Compound & Case & Method & Remark & Result \\
\hline
clean Ru(0001) & reaction Hf(NMe2)4 → Hf(NMe2)3* + NMe2* (Hf(NMe2)4 = tetrakis(dimethylamido)hafnium) at a full inhibitor layer of butyltrihydroxysilane (bound by Si(nBu)(OH)3 → SiC4H11O3* + ½ H2; 5.1 per nm²), A = 1.57 nm², P = 10 Pa & transition-state theory on rev-vdW-DF2//r2SCAN+rVV10 & not checked against measurements; a surface atom is drawn up, over an unknown barrier; from a constrained structure, not a true saddle; includes a rearrangement of the surface; its electronic state is in doubt; the inhibitors move aside, over an unknown barrier; with estimated vibrations & log10 of the rate constant from the adsorbed state in s⁻¹ at 250 °C -57.3 \\
amorphous HfO2 with 6.7 OH per nm² & reaction O-H* + Hf(NEtMe)4 → O-Hf(NEtMe)3* + HNEtMe (Hf(NEtMe)4 = tetrakis(ethylmethylamido)hafnium), 1.19 nm² cell, gas at 10 Pa & transition-state theory on HSE06-D3(BJ)//r2SCAN+rVV10 & r2SCAN+rVV10 missed its lab check on sticking probabilities; an upper limit; crowded by its periodic images; includes a rearrangement of the surface; one patch of a glass that a learned potential made & log10 of the rate constant from the adsorbed state in s⁻¹ at 250 °C 12.3 \\
hydroxylated m-ZrO$_{2}$(-111) with 4.5 bridging OH/nm² & reaction Ru(tmm)(CO)3 → Ru(tmm)(CO)2* + CO (Ru(tmm)(CO)3 = tricarbonyl(trimethylenemethane)ruthenium) at a full inhibitor layer of ethanol (bound by EtOH + OH* → C2H5O* + H2O; 4.5 per nm²), A = 1.33 nm², P = 10 Pa & transition-state theory on ωB97M-V//r2SCAN+rVV10 & not checked against measurements; a higher saddle may lie on the way; from a constrained structure, not a true saddle; the constraint may raise the top; with estimated vibrations & log10 of the rate constant from the adsorbed state in s⁻¹ at 250 °C -17.5 \\
Cu$_{2}$O(100) surface bearing 5.6 bridging OH groups per nm², representing the native oxide of copper & reaction [C2H5O]* + HfCl4 → Cl* + [C2H5O]HfCl3 at a full inhibitor layer of ethanol (bound by EtOH + OH* → C2H5O* + H2O; 5.6 per nm²), less one molecule per cell,, A = 1.43 nm², P = 10 Pa & transition-state theory on rev-vdW-DF2//r2SCAN+rVV10 & not checked against measurements; from a constrained structure, not a true saddle; the top may be a constrained point on the way into the layer; with estimated vibrations & log10 of the rate constant from the adsorbed state in s⁻¹ at 250 °C 4.7 \\
clean Cu(111) & reaction [C4H9S]* + MoCl5 → Cl* + [C4H9S]MoCl4 at a full inhibitor layer of butanethiol (bound by BuSH → C4H9S* + ½ H2; 6.1 per nm²), less one molecule per cell,, A = 1.48 nm², P = 10 Pa & transition-state theory on optB88-vdW//r2SCAN+rVV10 & not checked against measurements; each molecule is taken to wait as the bound ion; from a constrained structure, not a true saddle; the adsorbed precursor is ionized, so this holds only at about one per cell; the top may be a constrained point on the way into the layer; with estimated vibrations & log10 of the rate constant from the adsorbed state in s⁻¹ at 400 °C 7.4 \\
clean TiN(100) surface & reaction Ru(cymene)(chd) → Ru(cymene)* + chd* (Ru(cymene)(chd) = (1,3-cyclohexadiene)(p-cymene)ruthenium) at a full inhibitor layer of acetylacetone (enol) (bound by Hacac → C5H7O2* + ½ H2; 3.4 per nm²), less one molecule per cell,, A = 1.78 nm², P = 10 Pa & transition-state theory on optB88-vdW//r2SCAN+rVV10 & not checked against measurements; from a constrained structure, not a true saddle; its electronic state is in doubt; with estimated vibrations & log10 of the rate constant from the adsorbed state in s⁻¹ at 250 °C -34.9 \\
(0001)-oriented wurtzite ZnO with a hydroxyl-terminated surface carrying 5.6 bridged OH groups/nm² & reaction O-H* + Hf(NMe2)4 → O-Hf(NMe2)3* + HNMe2 (Hf(NMe2)4 = tetrakis(dimethylamido)hafnium) at a full inhibitor layer of (dimethylamino)trimethylsilane (bound by SiMe3(NMe2) + H* → SiC3H9* + C2H7N; 2.8 per nm²), A = 1.44 nm², P = 10 Pa & transition-state theory on rev-vdW-DF2//r2SCAN+rVV10 & not checked against measurements; the polar slab has an unscreened field; with estimated vibrations & log10 of the rate constant from the adsorbed state in s⁻¹ at 250 °C -23.9 \\
(0001) surface of wurtzite CoO bearing 5.7 bridging OH groups per square nanometre, representing cobalt native oxide & reaction [C4H9S]* + MoO2Cl2 → Cl* + [C4H9S]MoO2Cl at a full inhibitor layer of butanethiol (bound by BuSH + OH* → C4H9S* + H2O; 5.7 per nm²), less one molecule per cell,, A = 1.40 nm², P = 10 Pa & transition-state theory on optB88-vdW//r2SCAN+rVV10 & not checked against measurements; from a constrained structure, not a true saddle; its electronic state is in doubt; the top may be a constrained point on the way into the layer; this method nearly closes the oxide's gap; with estimated vibrations & log10 of the rate constant from the adsorbed state in s⁻¹ at 400 °C 4.2 \\
Si(100)-(2×1), with one OH and one H on each dimer, and every OH on the same side of the row & reaction O-[C3H9Si]* + MoCl5 → O-MoCl4* + [C3H9Si]Cl at a full inhibitor layer of (dimethylamino)trimethylsilane (bound by SiMe3(NMe2) + H* → SiC3H9* + C2H7N; 3.4 per nm²), less one molecule per cell,, 1.18 nm² cell, gas at 10 Pa & transition-state theory on HSE06-D3(BJ)//r2SCAN+rVV10 & not checked against measurements; an electron may have moved between the precursor and the surface; an unconfirmed saddle; its electronic state is in doubt; with estimated vibrations & log10 of the rate constant from the adsorbed state in s⁻¹ at 400 °C -4.7 \\
clean Mo(110) & reaction [C4H9S]* + MoO2(acac)2 → acac* + [C4H9S]MoO2(acac) (MoO2(acac)2 = bis(acetylacetonato)dioxomolybdenum) at a full inhibitor layer of butanethiol (bound by BuSH → C4H9S* + ½ H2; 5.9 per nm²), less one molecule per cell,, A = 1.54 nm², P = 10 Pa & transition-state theory on optB88-vdW//r2SCAN+rVV10 & not checked against measurements; from a constrained structure, not a true saddle; the top may be a constrained point on the way into the layer; with estimated vibrations & log10 of the rate constant from the adsorbed state in s⁻¹ at 250 °C -18.7 \\
pristine W-terminated WC(0001) surface & reaction Hf(NMe2)4 → C8H23HfN4* + H* (by C-H scission; Hf(NMe2)4 = tetrakis(dimethylamido)hafnium) at a full inhibitor layer of aniline (bound by aniline → C6H6N* + ½ H2; 3.4 per nm²), A = 0.88 nm², P = 10 Pa & transition-state theory on rev-vdW-DF2//r2SCAN+rVV10 & not checked against measurements; crowded by its periodic images; from a constrained structure, not a true saddle; the layer has a lower form; with estimated vibrations & log10 of the rate constant from the adsorbed state in s⁻¹ at 250 °C -11.0 \\
amorphous WO$_{3}$ with 4.1 × 10¹⁴ OH/cm² (model of W native oxide) & reaction O-H* + MoO2Cl2 → O-MoO2Cl* + HCl at a full inhibitor layer of 3-hexyne (bound by hexyne + H* → C6H11*; 2.7 per nm²), less one molecule per cell,, A = 1.46 nm², P = 10 Pa & transition-state theory on HSE06-D3(BJ)//r2SCAN+rVV10 & not checked against measurements; one patch of a glass that a learned potential made; the top may be a constrained point on the way into the layer; with estimated vibrations & log10 of the rate constant from the adsorbed state in s⁻¹ at 400 °C 7.8; common logarithm of the rate coefficient for the reverse process (per second) at 400 °C 10.7; log10 of the probability of reaction per gas-surface collision at 400 °C -4.1 \\
clean W(110) & reaction [C4H9S]* + HfCpCl3 → Cl* + [C4H9S]Hf(C5H5)Cl2 (HfCpCl3 = trichloro(cyclopentadienyl)hafnium) at a full inhibitor layer of butanethiol (bound by BuSH → C4H9S* + ½ H2; 6.1 per nm²), less one molecule per cell,, A = 1.48 nm², P = 10 Pa & transition-state theory on rev-vdW-DF2//r2SCAN+rVV10 & not checked against measurements; from a constrained structure, not a true saddle; the reference layer relaxed to a lower form; with estimated vibrations & log10 of the rate constant from the adsorbed state in s⁻¹ at 250 °C -5.8 \\
amorphous MoO$_{3}$ with 4.1 × 10¹⁴ OH/cm² (model of Mo native oxide) & reaction [C4H9S]* + Ru(tmm)(CO)3 → [C4H9S]Ru(tmm)(CO)2* + CO (Ru(tmm)(CO)3 = tricarbonyl(trimethylenemethane)ruthenium) at a full inhibitor layer of butanethiol (bound by BuSH + OH* → C4H9S* + H2O; 4.1 per nm²), less one molecule per cell,, A = 1.46 nm², P = 10 Pa & transition-state theory on rev-vdW-DF2//r2SCAN+rVV10 & not checked against measurements; from a constrained structure, not a true saddle; one patch of a glass that a learned potential made; with estimated vibrations & log10 of the rate constant from the adsorbed state in s⁻¹ at 250 °C -5.4 \\
OH/NH-covered β-Si$_{3}$N$_{4}$(0001), with 6.0 OH nm⁻² and 6.0 NH nm⁻² & reaction N-H* + Mo(PhEt)2 → N-Mo(PhEt)(PhEt·H)* (Mo(PhEt)2 = bis(ethylbenzene)molybdenum), A = 1.50 nm², P = 10 Pa & transition-state theory on rev-vdW-DF2//r2SCAN+rVV10 & this method missed its lab check on sticking probabilities; a lower path may exist; a structure isn't fully relaxed; its electronic state is in doubt; the slab has a lower form; with estimated vibrations & log10 of the rate constant from the adsorbed state in s⁻¹ at 250 °C -34.7 \\
amorphous Al$_{2}$O$_{3}$ surface with an OH density of 7.2 nm⁻² & reaction O-[C4H12NSi]* + MoO2(acac)2 → O-MoO(acac)2(O[C4H12NSi])* (MoO2(acac)2 = bis(acetylacetonato)dioxomolybdenum) at a full inhibitor layer of bis(dimethylamino)dimethylsilane (bound by SiMe2(NMe2)2 + H* → SiC4H12N* + C2H7N; 1.8 per nm²), A = 1.11 nm², P = 10 Pa & transition-state theory on rev-vdW-DF2//r2SCAN+rVV10 & not checked against measurements; crowded by its periodic images; one patch of a glass that a learned potential made; the slab has a lower form; with estimated vibrations & log10 of the rate constant from the adsorbed state in s⁻¹ at 250 °C -14.8 \\
a-Ta$_{2}$O$_{5}$ (4.7 OH nm⁻²) bearing O-Ru(cymene)(chd·H)* from O-H* + Ru(cymene)(chd) → O-Ru(cymene)(chd·H)* & reaction Ru(cymene)(chd·H)* + H2 → Ru(chd·H)(H2)* + cymene (with the co-reactant's H-H bond parted), A = 1.27 nm², P = 10 Pa & transition-state theory on optB88-vdW//r2SCAN+rVV10 & not checked against measurements; a lower path may exist; an approximate top, which may be no true saddle; an unconfirmed saddle; one patch of a glass that a learned potential made; the slab has a lower form; with estimated vibrations & log10 of the rate constant from the adsorbed state in s⁻¹ at 250 °C 1.3 \\
2×1 reconstruction of the Si$_{0.5}$Ge$_{0.5}$ (100) surface terminated with one hydrogen per dimerized atom & reaction RuCp2 → Ru(C5H5)* + C5H5* (RuCp2 = bis(cyclopentadienyl)ruthenium), A = 1.22 nm², P = 10 Pa & transition-state theory on optB88-vdW//r2SCAN+rVV10 & r2SCAN+rVV10 missed its lab check on sticking probabilities; a lower path may exist; one random arrangement of the alloy; other bonds change too; the saddle covers only part of the step; with estimated vibrations & log10 of the rate constant from the adsorbed state in s⁻¹ at 250 °C -14.1 \\
clean Co(0001) & reaction Ru(EtCp)(dmpd) → Ru(EtCp)* + dmpd* (Ru(EtCp)(dmpd) = (2,4-dimethylpentadienyl)(ethylcyclopentadienyl)ruthenium), A = 0.84 nm², P = 10 Pa & transition-state theory on optB88-vdW//r2SCAN+rVV10 & r2SCAN+rVV10 missed its lab check on sticking probabilities; a lower, reacted state exists; crowded by its periodic images; with estimated vibrations & log10 of the rate constant from the adsorbed state in s⁻¹ at 250 °C 7.5 \\
hydroxylated rutile SnO2(110), with 4.7 terminal OH and 4.7 bridging OH per nm² & reaction O-[C3H9Si]* + MoO2Cl2 → O-MoO2Cl* + [C3H9Si]Cl at a full inhibitor layer of (dimethylamino)trimethylsilane (bound by SiMe3(NMe2) + H* → SiC3H9* + C2H7N; 2.3 per nm²), 1.29 nm² cell, gas at 10 Pa & transition-state theory on optB88-vdW//r2SCAN+rVV10 & not checked against measurements; an unconfirmed saddle; sensitive to the slab's thickness; with estimated vibrations & log10 of the rate constant from the adsorbed state in s⁻¹ at 400 °C -4.4 \\
amorphous SiO$_{2}$ surface with an OH density of 4.1 nm⁻² & reaction [C2F3O2]* + HfCp(NMe2)3 → NMe2* + [C2F3O2]Hf(C5H5)(NMe2)2 (HfCp(NMe2)3 = (cyclopentadienyl)tris(dimethylamido)hafnium) at a full inhibitor layer of CF3COOH (bound by CF3COOH + OH* → C2O2F3* + H2O; 3.4 per nm²), less one molecule per cell,, A = 1.45 nm², P = 10 Pa & transition-state theory on HSE06-D3(BJ)//r2SCAN+rVV10 & not checked against measurements; one patch of a glass that a learned potential made; the slab has a lower form; with estimated vibrations & log10 of the rate constant from the adsorbed state in s⁻¹ at 250 °C -5.6 \\
distorted cubic TaN(100), bare & reaction Hf(NMe2)4 → Hf(NMe2)3* + NMe2* (Hf(NMe2)4 = tetrakis(dimethylamido)hafnium) at a full inhibitor layer of aniline (bound by aniline → C6H6N* + ½ H2; 3.9 per nm²), A = 1.54 nm², P = 10 Pa & transition-state theory on optB88-vdW//r2SCAN+rVV10 & not checked against measurements; a structure isn't fully relaxed; from a constrained structure, not a true saddle; its electronic state is in doubt; the ideal slab's distortion is peculiar to this cell; with estimated vibrations & log10 of the rate constant from the adsorbed state in s⁻¹ at 250 °C -31.6 \\
hydroxylated hexagonal La2O3(0001), with 10.0 OH per nm² & reaction O-H* + Hf(NMe2)4 → O-Hf(NMe2)3* + HNMe2 (Hf(NMe2)4 = tetrakis(dimethylamido)hafnium) at a full inhibitor layer of butanethiol (bound by BuSH + OH* → C4H9S* + H2O; 5.8 per nm²), less one molecule per cell,, 1.20 nm² cell, gas at 10 Pa & transition-state theory on optB88-vdW//r2SCAN+rVV10 & not checked against measurements; from a constrained structure, not a true saddle; the slab has a lower form; the surface has many forms, and lower ones may exist; with estimated vibrations & log10 of the rate constant from the adsorbed state in s⁻¹ at 250 °C -44.0 \\
bare Rh(111) & reaction Ru(EtCp)2 → C14H17Ru* + H* (by C-H scission; Ru(EtCp)2 = bis(ethylcyclopentadienyl)ruthenium) at a full inhibitor layer of butanethiol (bound by BuSH → C4H9S* + ½ H2; 7.0 per nm²), 0.99 nm² cell, gas at 10 Pa & transition-state theory on rev-vdW-DF2//r2SCAN+rVV10 & not checked against measurements; a surface atom is drawn up, over an unknown barrier; from a constrained structure, not a true saddle; its electronic state is in doubt; r2SCAN+rVV10's magnetism here may be an artefact; with estimated vibrations & log10 of the rate constant from the adsorbed state in s⁻¹ at 250 °C -36.4 \\